Simulation summary

When As in place of one Si atom 4.1 Å below the Si-terminated NbSi2(10-12) surface is calculated with r2SCAN+rVV10 on rescaled rev-vdW-DF2 geometries (remark: the same calculation in rev-vdW-DF2 missed its lab check on pure metals), the ΔE_sub (As from AsH3(g) − 3/2 H2(g), Si to Si(s)) is -0.40 eV.
When Zn in place of one Si atom 2.5 Å below the Ni/Si-terminated NiSi(111) surface (axes b < a < c) is calculated with rev-vdW-DF2 (remark: this method missed its lab check on pure metals), the Zn_Si defect formation energy with chemical potentials from solid Zn and solid Si is 0.78 eV and the energy of the impurity at this site relative to the same kind of site 4.9 Å deep (negative means more stable here) is 0.12 eV.
We ran RPBE on rescaled rev-vdW-DF2 geometries on Zn in place of one Si atom 1.4 Å below the Si-terminated NiSi2(111) surface (remark: the same calculation in rev-vdW-DF2 missed its lab check on pure metals) and found that its Zn_Si defect formation energy with chemical potentials from solid Zn and solid Si is 0.19 eV and its energy of the impurity at this site relative to the same kind of site 4.6 Å deep (negative means more stable here) is 0.43 eV.
We ran rev-vdW-DF2 on F_Al in the outermost atomic layer of Al(111) (F displaced from the lattice site after relaxation) (remark: this method missed its lab check on pure metals) and found that its substitution energy of F for Al (F referenced to gas-phase HF minus ½ H2, Al to solid Al) is -1.36 eV and its energy of the impurity at this site relative to the same kind of site 4.7 Å deep (negative means more stable here) is -1.39 eV.
When the Ti_Sc defect in the topmost plane of the Sc-terminated (010) surface of ScSi (axes c < a < b) is calculated with r2SCAN+rVV10 on rescaled rev-vdW-DF2 geometries (remark: the same calculation in rev-vdW-DF2 missed its lab check on pure metals), the Ti_Sc defect formation energy with chemical potentials from solid Ti and solid Sc is 0.87 eV and the energy of the impurity at this site relative to the same kind of site 4.8 Å deep (negative means more stable here) is 0.36 eV.
When S in place of one Mo atom 2.4 Å below the Si-terminated Mo3Si(110) surface is calculated with rev-vdW-DF2 (remark: this method missed its lab check on pure metals), the substitutional formation energy E_f (μ_S from gaseous H2S minus H2, μ_Mo from bulk solid Mo) is 1.69 eV and the energy of the impurity at this site relative to the same kind of site 4.1 Å deep (negative means more stable here) is 0.17 eV.
When Ag-doped Rh(110) (one substitutional dopant, site 1.2 Å below the surface) is calculated with r2SCAN+rVV10 on rescaled rev-vdW-DF2 geometries (remark: the same calculation in rev-vdW-DF2 missed its lab check on pure metals), the Ag_Rh defect formation energy with chemical potentials from solid Ag and solid Rh is 0.83 eV and the energy of the impurity at this site relative to the same kind of site 5.2 Å deep (negative means more stable here) is -0.28 eV.
We ran BEEF-vdW on rescaled rev-vdW-DF2 geometries on Si in place of one W atom 4.4 Å below the W(110) surface (remark: the same calculation in rev-vdW-DF2 missed its lab check on pure metals) and found that its Si_W defect formation energy with chemical potentials from solid Si and solid W is 0.53 eV.
When Cu-doped Mo(111) (one substitutional dopant, site 0.7 Å below the surface) is calculated with r2SCAN+rVV10 on rescaled rev-vdW-DF2 geometries (remark: the same calculation in rev-vdW-DF2 missed its lab check on pure metals), the Cu_Mo defect formation energy with chemical potentials from solid Cu and solid Mo is 0.35 eV.
We ran rev-vdW-DF2 on a single Cl impurity on a subsurface Ni site 5.2 Å deep in ferromagnetic Ni(100) (remark: this method missed its lab check on pure metals) and found that its substitutional defect formation energy E_f (Cl source: gaseous HCl − ½ H2, Ni sink: ferromagnetic solid Ni) is 2.81 eV.
When the tetragonal MoSi2(110) surface (Mo/Si-terminated) containing one B-on-Mo point defect 2.3 Å deep (B displaced from the lattice site after relaxation) is calculated with rev-vdW-DF2 (remark: this method missed its lab check on pure metals; metastable, as the impurity lies lower away from the site), the ΔE_sub (B from BH3(g) − 3/2 H2(g), Mo to Mo(s)) is 3.20 eV.
When substitutional Pd at the Sc site 0.2 Å below the Al/Sc-terminated Al3Sc(111) surface is calculated with r2SCAN+rVV10 on rescaled rev-vdW-DF2 geometries (remark: the same calculation in rev-vdW-DF2 missed its lab check on pure metals), the Pd_Sc defect formation energy with chemical potentials from solid Pd and solid Sc is 0.62 eV and the energy of the impurity at this site relative to the same kind of site 4.9 Å deep (negative means more stable here) is -0.82 eV.